DFT results

- bare Ir(100) following bromine adsorption, 6.8 × 10¹⁴ cm⁻² Br added, removal of one surface atom as IrBr3(g), 1.18 nm^2 surface supercell: rev-vdW-DF2//r²SCAN+rVV10 (remark: not checked against measurements; an upper bound) energy cost of removal at the easiest site found, with any ligands abstracted from the surface 7.85 eV
- initially unpassivated GaAs(110) with fluorine adsorbed to an areal density of 22.2 atoms/nm², removal of one surface atom as GaF3(g), 1.35 nm^2 surface supercell: r²SCAN+rVV10 (remark: not checked against measurements; a rebuilt layer, which a real surface needn't reach; an upper bound) energy cost of removal at the easiest site found, with any ligands abstracted from the surface 3.17 eV